Calculated properties

Hf(N(CH3)2)3Cp(NH) adsorbed on Hf/N-terminated HfN(100)
functional: rev-vdW-DF2
closest Hf(ads)–N(surf) contact: 2.43 angstrom
shortest Hf_ads–Hf_surf distance: 3.40 angstrom
closest N(ads)–Hf(surf) contact: 2.10 angstrom
max. Hf-N bond length (adsorbate): 2.81 angstrom
max. C-N bond length (adsorbate): 1.47 angstrom
max. Hf-C bond length (adsorbate): 2.62 angstrom

HfCl4 adsorbed on a-Si2N2O (1.7 NH2 nm⁻², 3.4 OH nm⁻², 3.4 NH nm⁻²), undissociated, 0.85 molecules/nm²
functional: r²SCAN+rVV10
remark: one small patch, and a learned potential made the glass; the surface is metastable, as it has a lower form
shortest bond length between an Hf atom of the adsorbate and an N atom of the surface: 2.38 angstrom
minimum H-bond length, surface O-H···Cl (H···acceptor distance): 2.28 angstrom
maximum change in Hf–Cl bond length upon adsorption: 0.134 angstrom

Hf(NMe2)4 adsorbed on bare cubic TaN(100), distorted, undissociated, 0.65 molecules/nm²
functional: rev-vdW-DF2
remark: the thin slab distorts; the surface is metastable, as it has a lower form
shortest bond length between an Hf atom of the adsorbate and an N atom of the surface: 2.10 angstrom